Calculated properties

EAM (force field) predicts that the (110) facet of AgCu in P4/mmm (6.1 Å thick) has a γ$_{surf}$ of 1.20 J/m2.
r2SCAN predicts that the (001) facet of GeHoTi in P4/nmm (7.6 Å thick) (remark: doubtful: the cell isn't fully relaxed) has a work function of 2.53 eV.
PBEsol gives the (110) facet of CuNi$_{5}$ in P4/mmm (5.2 Å thick) a calculated electronic band gap of 0.00 eV.
r2SCAN gives the (100) facet of AsLaORu in P4/nmm (6.1 Å thick) a N(E) within ~0.2 eV of E$_{F}$ of 0.512 states/eV per atom.
r2SCAN predicts that the (100) surface of LaAg2Al2 in I4/mmm (6.7 Å film) has an average nearest-neighbor distance of 2.728 Å, a slab thickness between the outermost nuclei of 4.549 Å and a separation of the closest pair of atoms of 2.495 Å.
PET-OMAD-S (machine-learned potential) gives TaNbSnTe6 in Cm (remark: doubtful: it includes the strain energy of another functional's geometry) a ΔE$_{mix}$ vs. C2/m Ta$_{2}$SnTe$_{6}$ and C2/m Nb$_{2}$SnTe$_{6}$ of 0.590 meV atom⁻¹.
r2SCAN predicts that As$_{Si}$ in Ba$_{3}$I$_{2}$Si in Fddd (1/4 substitution) has a lattice parameter a of 10.09 Å, a b-axis lattice constant of 14.09 Å, a lattice constant c of 29.56 Å, an average distance from the dopant site to its 6 nearest neighbors of 3.281 Å and a relative change in volume per atom of -1.830 %.
PBEsol+DMFT gives In substituting for V in VPd3 in Pm-3m (1 in 8) a maximum long-time d-shell magnetic moment in the paramagnetic phase of 1.852 μ_B and a maximum equal-time d-shell moment of 2.495 μ_B.
PBEsol gives AlPd$_{2}$Zr$_{3}$ in P4/mmm a mean atomic volume of 18.0 A^3/atom.
PBEsol gives the (10$\bar{1}$0) facet of Ga$_{2}$Mg$_{6}$Mn in P$\bar{6}$2m (13.9 Å thick) (remark: not the ground state; doubtful) a spin polarization ratio near the Fermi energy of -37.29 %.
PBEsol predicts that Se$_{S}$ in Ag$_{2}$GeMgS$_{4}$ in I$\bar{4}$ (1/16 substitution) has an energy of substitution of 0.30 eV.
r2SCAN predicts that CdHgSi$_{2}$Te$_{8}$Tl$_{4}$ in P$\bar{4}$2m has a mean atomic volume of 32.7 A^3/atom.